Computed values

- clean tantalum (110) surface, ordered monolayer of the thiol C6H5F9S (R-SH → RS* + ½ H2, R = 1H,1H,2H,2H-perfluorohexyl): BEEF-vdW on rev-vdW-DF2 geometries (remark: this kind of calculation missed its lab check) energetically most favorable coverage on a per-molecule basis (out of 2.61, 3.26 and 3.72) 3.26 molecules/nm²
- uncoated RuAl(110) substrate, ordered monolayer of the thiol C8H18S (R-SH → RS* + ½ H2, R = octyl): BEEF-vdW on rev-vdW-DF2 geometries (remark: this kind of calculation missed its lab check; r2SCAN+rVV10's magnetism here may be an artefact) energetically most favorable coverage on a per-molecule basis (out of 3.19, 3.99 and 5.32) 3.99 molecules/nm²